DFT results

| formula | case | functional | remark | result |
|---|---|---|---|---|
| Al-doped InGaZnO4 (R3m, 6.25% of Zn sites, 7.7×10²⁰ cm⁻³) | Ga/Zn layer-ordered crystal, periodic neutral dopants, pristine r2SCAN cell, no SOC | LAK on r²SCAN geometries | not checked against measurements | Fermi level position above the conduction band edge of the undoped host in the rigid-band approximation (RBA) at the same electron count 0.971 eV; electronic density of states at E_F from the undoped band structure, rigidly filled with the same number of conduction electrons 1.5e+21 per eV per cm³ |
| As-doped 4H-SiC (P6₃mc, 1.0×10²¹ cm⁻³, 2.08% of C sites substituted) | neutral impurity under periodic boundary conditions, hexagonal-layer site surrounded by 4 Si, site-symmetry group 3m, cell held at the undoped r2SCAN lattice, without spin-orbit coupling | LAK on r²SCAN geometries | not checked against measurements; another form is close in energy, and other methods may prefer it | Fermi level position above the conduction band edge of the undoped host in the rigid-band approximation (RBA) at the same electron count 0.324 eV; electronic density of states at E_F from the undoped band structure, rigidly filled with the same number of conduction electrons 6.7e+21 per eV per cm³ |
| P6_3mc ZnO with a substitutional F_O concentration of 8.8×10²⁰ cm⁻³ (2.08% of O sites) | periodic dopants in charge state q = 0, undoped lattice parameters from r2SCAN, w/o SOC | LAK on r²SCAN geometries | not checked against measurements | Fermi level position above the conduction band edge of the undoped host in the rigid-band approximation (RBA) at the same electron count 1.024 eV; electronic density of states at E_F from the undoped band structure, rigidly filled with the same number of conduction electrons 1.7e+21 per eV per cm³ |
| H-doped In2O3 (Ia-3, 9.5×10²⁰ cm⁻³, 2.08% of O sites substituted) | periodic dopants in charge state q = 0, undoped lattice parameters from r2SCAN, w/o SOC | TASK on r²SCAN geometries | not checked against measurements | Fermi level relative to the conduction band minimum 0.959 eV |
| Br-substituted ZnO (P63mc, O-site dopant fraction 2.78%, dopant concentration 1.2×10²¹ cm⁻³) | periodic dopants in charge state q = 0, undoped lattice parameters from r2SCAN, w/o SOC | HSE06 on r²SCAN geometries | not checked against measurements | Fermi level position above the conduction band edge of the undoped host in the rigid-band approximation (RBA) at the same electron count 1.175 eV; electronic density of states at E_F from the undoped band structure, rigidly filled with the same number of conduction electrons 1.9e+21 per eV per cm³ |
| S-substituted GaN (P63mc, N-site dopant fraction 2.78%, dopant concentration 1.2×10²¹ cm⁻³) | periodic dopants in charge state q = 0, undoped lattice parameters from r2SCAN, w/o SOC | HSE06 on r²SCAN geometries | not checked against measurements | Fermi level position above the CBM (pristine host, same electron density, compensating jellium) 1.370 eV |
| F-43m 3C-SiC with Sb impurities filling 6.25% of the Si sites (N_Sb = 3.0×10²¹ cm⁻³) | periodic dopants in charge state q = 0, undoped lattice parameters from r2SCAN, w/o SOC | LAK on r²SCAN geometries | not checked against measurements | Fermi level relative to the conduction band minimum 0.930 eV |
| 3C-SiC (space group F-43m) with 0.926% of the Si atoms replaced by Sb (4.5×10²⁰ cm⁻³) | periodic dopants in charge state q = 0, undoped lattice parameters from r2SCAN, w/o SOC | TASK on r²SCAN geometries | not checked against measurements | Fermi level position above the conduction band edge of the undoped host in the rigid-band approximation (RBA) at the same electron count 0.324 eV; electronic density of states at E_F from the undoped band structure, rigidly filled with the same number of conduction electrons 2.2e+21 per eV per cm³ |
| N-doped 4H-SiC (P6₃mc, 3.0×10²¹ cm⁻³, 6.25% of C sites substituted) | periodic neutral impurity centers of 3m symmetry, pseudo-cubic site with a first shell of 4 Si, pristine r2SCAN lattice vectors, non-SOC calculation | r2SCAN meta-GGA | not checked against measurements; another form is close in energy, and other methods may prefer it | Fermi level position above the CBM (pristine host, same electron density, compensating jellium) 0.546 eV |
| monoclinic β-Ga2O3 (C2/m) with 2.78% of the O atoms replaced by H (1.6×10²¹ cm⁻³) | neutral dopants periodically arranged on C_s sites adjoining 3 Ga (including 1 tetrahedral), undoped lattice constants from r2SCAN, SOC omitted | TASK on r²SCAN geometries | not checked against measurements; another form is close in energy, and other methods may prefer it | Fermi level position above the conduction band edge of the undoped host in the rigid-band approximation (RBA) at the same electron count 1.279 eV; electronic density of states at E_F from the undoped band structure, rigidly filled with the same number of conduction electrons 2.4e+21 per eV per cm³ |
| InAs (F-43m) with Se on 3.12% of the As sites (5.6×10²⁰ cm⁻³) | periodic array of neutral dopants, at the undoped r2SCAN+rVV10 lattice, no spin-orbit coupling | TASK on r²SCAN geometries | not checked against measurements; the sampled k-points may miss some valleys | Fermi level relative to the conduction band minimum 1.263 eV |
| monoclinic β-Ga2O3 (C2/m) with 2.78% of the O atoms replaced by Br (1.6×10²¹ cm⁻³) | periodic array of neutral dopants, site beside 3 Ga (1 of them tetrahedral), at the undoped r2SCAN lattice, no spin-orbit coupling | r2SCAN meta-GGA | not checked against measurements; forms that distort the whole host were lower | Fermi level position above the CBM (pristine host, same electron density, compensating jellium) 1.364 eV |
| H-substituted SnO2 (P42/mnm, 1.04% of the O sublattice, dopant concentration 5.7×10²⁰ cm⁻³) | periodic dopants in charge state q = 0, undoped lattice parameters from r2SCAN, w/o SOC | TASK on r²SCAN geometries | not checked against measurements | Fermi level position above the conduction band edge of the undoped host in the rigid-band approximation (RBA) at the same electron count 0.827 eV; electronic density of states at E_F from the undoped band structure, rigidly filled with the same number of conduction electrons 1.2e+21 per eV per cm³ |
| β-Ga2O3 (C2/m) with Ta on 4.17% of the Ga sites (1.6×10²¹ cm⁻³) | periodic array of neutral dopants, site beside 6 O, at the undoped r2SCAN lattice, no spin-orbit coupling | LAK on r²SCAN geometries | not checked against measurements | Fermi level position above the CBM (pristine host, same electron density, compensating jellium) 1.343 eV |
| β-Ga2O3:Si (C2/m, [Si] = 6.3×10²⁰ cm⁻³, on 1.67% of Ga sites) | neutral dopant in a periodic supercell, site coordinated by 4 O, undoped r2SCAN lattice parameters, without SOC | LAK on r²SCAN geometries | not checked against measurements | Fermi level relative to the conduction band minimum 0.814 eV |
| β-Ga2O3:H (C2/m, [H] = 6.3×10²⁰ cm⁻³, on 1.11% of O sites) | neutral dopants periodically arranged on C_s sites adjoining 3 Ga (including 1 tetrahedral), undoped lattice constants from r2SCAN, SOC omitted | TASK on r²SCAN geometries | not checked against measurements; another form is close in energy, and other methods may prefer it | Fermi level position above the CBM (pristine host, same electron density, compensating jellium) 0.776 eV |